First-principles data

Within PBE0-D3(BJ)/SMD//B3LYP-D4 with 12 explicit outer waters, the aqueous equilibrium [TiF2(H2O)4]⁺ + F⁻ ⇌ [TiF3(H2O)3] + H2O (remark: the same calculation in ωB97M-V/SMD missed its lab check; the method's mean absolute error on like measurements is 2.2 log units) is found to have a log10 of the binding constant at 25 °C of 0.7. the displacement of H2O from [Cr(H2O)6]³⁺ by NH3 to form [Cr(NH3)(H2O)5]³⁺ in aqueous solution was studied in ωB97M-V/C-PCM//B3LYP-D4 with no outer waters (remark: the same calculation in ωB97M-V/SMD missed its lab check), where its log10 of the binding constant at 25 °C equals 9.4. Within PBE0-D3(BJ)/SMD//B3LYP-D4 with no outer waters, [In(H2O)6]³⁺ + C2H3O2⁻ ⇌ [In(C2H3O2)(H2O)5]²⁺ + H2O in water (ligand, in any protonation state: acetate) (remark: the same calculation in ωB97M-V/SMD missed its lab check; the method's mean absolute error on like measurements is 8.8 log units) is found to have a log10 of the binding constant at 25 °C of 13.3. the aqueous-phase ligand substitution [ZnCl(H2O)5]⁺ + Cl⁻ → [ZnCl2(H2O)2] + 3 H2O was studied in ωB97M-V/SMD//B3LYP-D4 with 12 explicit outer waters (remark: this method missed its lab check; the method's mean absolute error on like measurements is 1.8 log units), where its log10 of the binding constant at 25 °C equals 1.0 and its standard Gibbs energy of reaction at 25 °C equals -6.0 kJ/mol. Within ωB97M-V/C-PCM//B3LYP-D4 with no outer waters, the aqueous equilibrium [Cr(H2O)6]³⁺ + H2PO4⁻ ⇌ [Cr(H2PO4)(H2O)5]²⁺ + H2O (ligand, in any protonation state: phosphate) (remark: the same calculation in ωB97M-V/SMD missed its lab check) is found to have a log10 of the binding constant at 25 °C of 19.4. the aqueous equilibrium [Fe(H2O)6]³⁺ + C7H3NO4²⁻ ⇌ [Fe(C7H3NO4)(H2O)3]⁺ + 3 H2O (ligand, in any protonation state: dipicolinate) was studied in PBE0-D3(BJ)/SMD//B3LYP-D4 with no outer waters (remark: the same calculation in ωB97M-V/SMD missed its lab check; the method's mean absolute error on like measurements is 8.8 log units), where its log10 of the binding constant at 25 °C equals 34.7. Within LC-ωPBE-D3(BJ)/SMD//B3LYP-D4 with no outer waters, the aqueous equilibrium [Ca(H2O)9]²⁺ + C2H4NO2⁻ ⇌ [Ca(C2H4NO2)(H2O)5]⁺ + 4 H2O (ligand, in any protonation state: glycinate) (remark: the same calculation in ωB97M-V/SMD missed its lab check; the method's mean absolute error on like measurements is 8.8 log units) is found to have a log10 of the binding constant at 25 °C of 11.8. C5H7O2⁻ binding to [Ga(H2O)6]³⁺ in water to give [Ga(C5H7O2)(H2O)4]²⁺ with release of 2 H2O (ligand, in any protonation state: acetylacetonate) was studied in PBE0-D3(BJ)/SMD//B3LYP-D4 with 12 explicit outer waters (remark: the same calculation in ωB97M-V/SMD missed its lab check; the method's mean absolute error on like measurements is 2.2 log units), where its log10 of the binding constant at 25 °C equals 12.7. Within ωB97M-V/SMD//B3LYP-D4 with 12 explicit outer waters, the solution equilibrium Cl^- + [Al(H2O)6]^3+ <=> [AlCl(H2O)5]^2+ + H2O with water as the solvent (remark: this method missed its lab check; the method's mean absolute error on like measurements is 1.8 log units) is found to have a log10 of the binding constant at 25 °C of -4.2 and a standard Gibbs energy of reaction at 25 °C of 24.0 kJ/mol. Within r²SCAN-D4/SMD//B3LYP-D4 with no outer waters, the aqueous reaction of [Cu(H2O)4]⁺ with C6H15NO3 to form [Cu(C6H15NO3)(H2O)]⁺ and 3 H2O (ligand, in any protonation state: triethanolamine) (remark: the same calculation in ωB97M-V/SMD missed its lab check; the method's mean absolute error on like measurements is 8.8 log units) is found to have a log10 of the binding constant at 25 °C of 8.6. [Ga(H2O)6]³⁺ + CH3S⁻ ⇌ [Ga(CH3S)(H2O)5]²⁺ + H2O in water (ligand, in any protonation state: methanethiolate) was studied in ωB97M-V/C-PCM//B3LYP-D4 with no outer waters (remark: the same calculation in ωB97M-V/SMD missed its lab check), where its log10 of the binding constant at 25 °C equals 24.7. Within ωB97M-V/C-PCM//B3LYP-D4 with no outer waters, the conversion of aqueous [Fe(CN)(H2O)5]²⁺ to [Fe(CN)2(H2O)4]⁺ by uptake of CN⁻ and loss of H2O (ligand, in any protonation state: cyanide) (remark: the same calculation in ωB97M-V/SMD missed its lab check) is found to have a log10 of the binding constant at 25 °C of 13.7. Within ωB97M-V/SMD//B3LYP-D4 with no outer waters, the aqueous equilibrium [Au(H2O)2]⁺ + C2H4NO2⁻ ⇌ [Au(C2H4NO2)(H2O)] + H2O (ligand, in any protonation state: glycinate) (remark: this method missed its lab check; the method's mean absolute error on like measurements is 8.1 log units) is found to have a log10 of the binding constant at 25 °C of 15.1 and a standard Gibbs energy of reaction at 25 °C of -86.4 kJ/mol. Within ωB97M-V/C-PCM//B3LYP-D4 with no outer waters, the aqueous complex-formation reaction Cu(CH2N5)(H2O)5⁺ + CH2N5⁻ = Cu(CH2N5)2(H2O)3⁰ + 2 H2O (ligand, in any protonation state: 5-aminotetrazolate) (remark: the same calculation in ωB97M-V/SMD missed its lab check) is found to have a log10 of the binding constant at 25 °C of 7.5. the conversion of aqueous [Cu(H2O)6]²⁺ to [Cu(C2H3O2)(H2O)5]⁺ by uptake of C2H3O2⁻ and loss of H2O (ligand, in any protonation state: acetate) was studied in r²SCAN-D4/SMD//B3LYP-D4 with no outer waters (remark: the same calculation in ωB97M-V/SMD missed its lab check; the method's mean absolute error on like measurements is 8.8 log units), where its log10 of the binding constant at 25 °C equals 12.2. Within PBE0-D3(BJ)/SMD//B3LYP-D4 with no outer waters, the binding of I⁻ to [Cu(H2O)6]²⁺ in water to give [CuI(H2O)4]⁺ and 2 H2O (remark: the same calculation in ωB97M-V/SMD missed its lab check; the method's mean absolute error on like measurements is 8.8 log units) is found to have a log10 of the binding constant at 25 °C of 8.1.